Computed values

Formula	Space group	Theory	Remark	Result
NiPdSn₄	R-3m	PET-OMat-S (machine-learned potential)	-	lowest optical-branch frequency at the BZ center (negative for an imaginary mode) 41.95 cm-1
LaMg₃Sc₂	P4/mmm	PBEsol	-	lowest optical-branch frequency at the BZ center (negative for an imaginary mode) 77.23 cm-1
BaCl₂HgO₂Sn	Cm	LDA	doubtful: it includes the strain energy of another functional's geometry	E_f -1.77 eV atom⁻¹
Ir2PtAl4	R-3m	PBEsol	-	mean atomic volume 14.9 A^3/atom